DFT results

Task: estimate the VASP (PBEsol with hybrid band edges) result for CuI:Zn ([Zn] = 10^15 cm⁻³, growth temperature 350 °C, anion share 0.8).
Answer: log10 of the holes per cm³ 19.21 and acceptor level 0.150 eV

Task: estimate the DFT-r2SCAN result for BeWN2 (P63mc).
Answer: density 10.35 g/cm³, energy above competing phases -94 meV/atom and cohesive energy 6.25 eV/atom